With r2SCAN with a full core hole, we obtain for an O atom (neighbours In at 2.08 Å (which has 5 O), In at 2.11 Å (6 O), In at 2.12 Å (6 O)) in amorphous In-Ga oxide (In:Ga = 3:1) (defect-free, quenched sample 5, 1 eV broadening, energy scale calibrated to ZnO's measured peak) (remark: not checked against measurements; a learned potential made the glass) an O K-edge absorption cross section at the 1st of 3 peaks of 1.17 Mb, a σ_peak (O K-edge, 2nd of 3 peaks) of 0.63 Mb and an O K-edge XAS peak height (absolute cross section, 3rd of 3 peaks) of 0.81 Mb.